Q: What does r2SCAN+rVV10 give for Sr3Ga2O5(OH)2·2H2O (C2) (no spin)?
A: The crystallographic density D_x is 4.32 g cm⁻³ and the crystal binding energy relative to isolated atoms is 4.56 eV/atom.